First-principles data

According to r²SCAN+rVV10, AsSbSe2Te in Cm, no. 8 (remark: doubtful: it includes the strain energy of another functional's geometry) has an energy of mixing from SbAsTe3 and SbAsSe3 in the C2/m structure of -5.049 meV/atom.